LiFe<sub>2</sub>SbO<sub>6</sub> [Fdd2] by r2SCAN+U -> volume 10.9 Å³/atom
cubic SmPd2In [Fm-3m] by DFT (PBE) -> formation energy -0.76 eV/atom
Li6PdI8 [Fm-3m] by DFT (r2SCAN) -> density 4.51 g/cm³, energy above competing phases 48 meV/atom, cohesive energy 2.70 eV/atom
LiBrF6 [Fm-3m] by DFT (r2SCAN) -> bulk modulus 31 GPa
MnSnF6 [R-3] by DFT (r2SCAN) -> largest atomic moment 4.24 μB, magnetisation 0.00 T, lead of parallel spins over the best other order -5 meV per magnetic atom
Mg<sub>2</sub>FeH<sub>5</sub> [I4/mmm] by DFT (r2SCAN) -> density 2.92 g/cm³, energy above competing phases 24 meV/atom, cohesive energy 2.75 eV/atom
LiFeSi [P21/m] by DFT (r2SCAN) -> density 3.71 g/cm³, energy above competing phases 129 meV/atom, cohesive energy 3.77 eV/atom, states at Fermi level 0.43 per eV per atom
Cr<sub>2</sub>VO<sub>6</sub> [P4<sub>2</sub>/mnm] by DFT (r2SCAN) -> calculated band gap 0.00 eV
magnesium chromate(VI) [Cmcm] by DFT (PBEsol) -> rise of pressure for each kelvin at fixed volume and 300 K by PBEsol 1.99 MPa/K
ScVO<sub>3</sub> [Cc] by r2SCAN+U+rVV10 -> formation energy -3.21 eV/atom
LaPt<sub>2</sub>Al [Cmcm] by a learned potential -> height above the crystal of the lowest other structure that a search finds, as a learned potential alone relaxes both 6 meV per atom
KLaNbMoO<sub>6</sub> [C2/m] by hybrid DFT (HSE06) -> calculated least direct gap 2.25 eV, density 5.93 g/cm³
GdTe<sub>2</sub>O<sub>5</sub>Cl [P4/mmm] by r2SCAN+rVV10 -> magnetic moment 0.00 μB/atom
Mg4Ni3O8 [I4/mmm] by DFT (r2SCAN) -> formation energy -2.14 eV/atom
FeRu<sub>2</sub>O<sub>6</sub> [P4<sub>2</sub>/mnm] by DFT (r2SCAN) -> volume 10.4 Å³/atom
Cs<sub>3</sub>SnF<sub>5</sub> [Cm] by DFT (r2SCAN) -> volume 24.3 Å³/atom